Calculations on a neutral Ga vacancy in Au5AgGa2 in I4/mcm (32-atom cell) with HSEsol yield a density of states within about 0.4 eV of the Fermi energy of 0.221 states/eV per atom.
With DFT-PBEsol, we obtain for RuCo$_{8}$S$_{8}$ in I4/mmm, No. 139 a density of states within about 0.4 eV of the Fermi energy of 0.576 states/eV per atom.
With DFT-PBEsol, we obtain for Pt$_{12}$HfIn$_{7}$ in P$\bar{6}$m2, No. 187 (dopants close together) a density of states within about 0.4 eV of the Fermi energy of 0.261 states/eV per atom.
Calculations on Ag$_{3}$PtAlGa in Pm, No. 6 with DFT-PBEsol yield a density of states within about 0.4 eV of the Fermi energy of 0.275 states/eV per atom and an enthalpy of mixing ΔH$_{mix}$ from the Pmc21 end members Ag$_{4}$AlGa and Pt$_{4}$AlGa of -45.48 meV/atom.